Compound & Space group & Case & Method & Average volume per atom [A^3/atom] \\
\hline
CaMg3Se4 & Cm & -2.4% uniaxial strain along [010] & PBEsol & 27.9 \\